Task: estimate the r2SCAN+rVV10 result for a 2-atom Ru cluster on monolayer MoTe2 (remark: this method missed its lab check; reactions weren't searched for, so a lower one may exist).
Answer: energy difference E(surface bonds broken) − E(lowest intact form) -4.48 eV

Task: estimate the PBEsol result for Ni_3 on θ-TaN(0001) terminated by 1 ML NH at the next N sites (remark: an idealized termination; the same calculation in r2SCAN+rVV10 missed its lab check; reactions weren't searched for, so a lower one may exist).
Answer: energy difference E(surface bonds broken) − E(lowest intact form) -0.68 eV

Task: estimate the r2SCAN+rVV10 result for W_5 on hydroxylated monoclinic HfO2(-111) (2.3 terminal, 2.3 bridging OH per nm²) (remark: this method missed its lab check; reactions weren't searched for, so a lower one may exist).
Answer: energy difference E(surface bonds broken) − E(lowest intact form) -1.61 eV